| Crystal | Space group | System | Functional | Remark | Substitution energy [eV] |
|---|---|---|---|---|---|
| PtV₂Si₂ | P4/mbm, no. 127 | Mo-on-vanadium substitution, substitution level 1/12 | rMS-RPBEl | doubtful: it includes the strain energy of another functional's geometry | 0.56 |
| V3Mn4Si | R-3m | Pb substituting for Si, 1 in 4 | BEEF-vdW | doubtful: it includes the strain energy of another functional's geometry | 4.24 |
| La3Pt4 | R-3 | Y substituting for La, 1 in 12 | PET-MAD-S 1.6 (machine-learned potential) | - | -0.08 |
| Pt₇HfCa₂P₃ | F222, no. 22 | Pd-on-Pt substitution (site 2 of 4), substitution level 1/14 | PET-OMat-S (machine-learned potential) | - | 0.27 |
| Nb₅TiC₂N₄ | P1, no. 1 | B-on-C substitution (next to 6 Nb), substitution level 1/8 | DFT (PBEsol) | - | 0.17 |
| ZrMo2O8 | C2/m | W substituting for Mo, 1 in 8 | HSE06 hybrid DFT | doubtful: it includes the strain energy of another functional's geometry | -1.39 |
| anti-CdI2-type dititanium oxide | P3̄m1, no. 164 | As-on-Ti substitution, substitution level 1/18 | OFR2 | doubtful: it includes the strain energy of another functional's geometry | 1.10 |
| Ga₄Zn₃Ba | P4/mmm, no. 123 | Pb-on-Ga substitution, substitution level 1/16 | r2SCAN+SOC | - | 0.33 |